Simulation summary

Calculations on La₂ScAlO₆ in C2/m, #12 (under biaxial strain of -1.5% in the (100) plane) with MACE-MPA-0 (machine-learned potential) yield an average volume per atom of 12.1 A^3/atom.
Calculations on ordered CdSe₀.₅Te₀.₅ in P4̄m2, #115 with bond-order (force field) yield a bulk modulus B of 44 GPa.
With PW91, we obtain for Mg₃Cd₄HgTe₈ in Pm, #6 a me* of 0.09 mₑ.
Calculations on Sr2TiSnO6 in P4/mmm with r2SCAN meta-GGA (remark: doubtful: it includes the strain energy of another functional's geometry) yield a formation energy of -2.99 eV per atom.